{"compound": "NH2/NH-terminated β-Si3N4(0001) (6.0 NH2 nm⁻², 6.0 NH nm⁻²)", "system": "band of the rock of CH3 bonded to N (mixed with the antisymmetric Hf-N stretch of N bonded to two C and Hf; the 3rd highest in wavenumber of 3 such; 2 modes per cell) at the reacting site after the step N-H* + Hf(NMe2)4 → N-Hf(NMe2)3* + HNMe2, 1.5 nm² cell", "method": "r²SCAN+rVV10", "remark": "not checked against measurements; the product may have lower forms", "IR band intensity per simulation cell (electric field along the surface normal) [km/mol]": 11}